First-principles data

compound  space group  system  functional  result
HfV$_3$O$_8$  Pc  -  r2SCAN+U  volume 10.1 Å³ per atom
TlIn$_2$S$_4$  Fd$\bar{3}$m  -  DFT (r2SCAN)  shear modulus 12 GPa; Young's modulus 32 GPa
HfO(SeO3)  Pnma  -  r2SCAN+D4  net magnetic moment 0.00 μB per atom
ScSiTe$_3$  R$\bar{3}$  -  Meep, on r2SCAN with the gap of HSE06  wire-grid extinction ratio at 365 nm 18.4 dB; wire-grid transmittance at 365 nm 72 %
BaY$_2$ZnTe$_5$  I4/mcm  -  hybrid DFT (HSE06)  calculated least direct gap 0.57 eV
DyYbMg$_6$  P4/mmm  -  r2SCAN, Reuss's bound at 300 K  Reuss bulk modulus at 300 K by r2SCAN 36.6 GPa
TlBi  P3m1  -  r2SCAN+rVV10  formation energy -0.01 eV per atom
CsRb4GeAs3  Pnma  temperature: 300  DFT (r2SCAN)  lattice thermal conductivity along c at 300 K by the Boltzmann equation in r2SCAN 0.36 W/(m K)